We ran rev-vdW-DF2 on orthorhombic ordered Ta0.75Nb0.25S2 (space group Imm2) and found that its formation energy from the elements is -1.21 eV atom⁻¹.

We ran hybrid DFT (HSE06) on the (100) facet of tetragonal Rb2N3I (space group P4/mbm) (film 12.4 angstroms in thickness) and found that its computed min. direct gap is 4.894 eV.

When a Pd dopant on a Ta site (3-fold site) in hexagonal tantalum mononitride (TaN) (space group P-62m) (sublattice concentration 1/18) is calculated with DFT-PBEsol, the density of states within about 0.4 eV of the Fermi energy is 0.217 states/eV per atom.

When tetragonal La2Ir2Pt2P3 (space group I-4m2) is calculated with HISS, the computed bandgap is 0.00 eV.

When O substituting for N in YTaN2 (space group R-3m) (1 in 14) is calculated with optB88-vdW, the density of states within about 0.4 eV of the Fermi energy is 0.338 states/eV per atom.

When monoclinic PdNb2S6 (space group C2/m) is calculated with rev-vdW-DF2, the density of states within about 0.4 eV of the Fermi energy is 0.167 states/eV per atom.

When the (100) facet of monoclinic BaMnAs2O8 (space group C2/m) (film 8.1 angstroms in thickness) is calculated with DFT (r2SCAN) (remark: not the ground state), the VBM depth below vacuum is 6.95 eV.

When monoclinic NiC4N2H8O4 (space group C2/m) is calculated with optPBE-vdW, the magnetic moment per atom is 0.11 μB/atom.

When the (110) facet of tetragonal W4Pt5Cu (space group P4/mmm) (film 7.7 angstroms in thickness) is calculated with HISS, the vacuum work function is 4.84 eV.

When Ag substituting for Mg in Ca2MgPt4Al3 (space group P-4m2) (1 in 4) is calculated with DFT (r2SCAN), the density of states within about 0.4 eV of the Fermi energy is 0.389 states/eV per atom.

When tetragonal Ti5MoBi2 (space group I4/mmm) is calculated with SCAN+rVV10, the density of states within about 0.4 eV of the Fermi energy is 0.873 states/eV per atom.

When the (10-10) facet of hexagonal Hf3Ir2RhAl3 (space group P-62m) (film 12.4 angstroms in thickness) is calculated with DFT (r2SCAN), the surface energy σ is 2.37 J m⁻².

When orthorhombic Ca2MgNi2 (space group Immm) is calculated with hybrid DFT (HSE06) (remark: doubtful: it includes the strain energy of another functional's geometry), the formation energy from the elements is -0.10 eV atom⁻¹.

When hexagonal ordered Sn0.5Ge0.25Si0.25 (space group P63mc) is calculated with DFT (r2SCAN), the density of states within about 0.4 eV of the Fermi energy is 0.195 states/eV per atom.

When V2Pt3Zn (space group P4/mmm) is calculated with MACE-MPA-0 (machine-learned potential), the elastic stiffness coefficient c44 is 108.8 GPa, the Hill-averaged Poisson ratio is 0.300, the longitudinal sound velocity vl (polycrystalline) is 4.817 km/s, the polycrystalline transverse sound velocity is 2.575 km/s and the Debye temperature from elastic constants is 352.6 K.

When a neutral Mg-on-Al antisite defect (4-fold site) in orthorhombic BaMgAl2Si (space group Imm2) (25-atom cell, chemical potentials of the pure elements) is calculated with DFT-PBEsol, the formation energy is -0.03 eV.